We ran r2SCAN+rVV10 on LiCuSe2 (Pnnm, no. 58) and found that its net magnetic moment is 0.00 μB per atom.
We ran B3LYP on Ag16Al8B8SeS31 (P1, no. 1) and found that its net magnetic moment is 0.00 μB per atom.
When Ti2Ta3Mo4 (P-3m1, no. 164) is calculated with r2SCAN, the net magnetic moment is 0.00 μB per atom.
When SrCaMgP2 (Cmc21, no. 36) is calculated with r2SCAN+rVV10, the net magnetic moment is 0.00 μB per atom.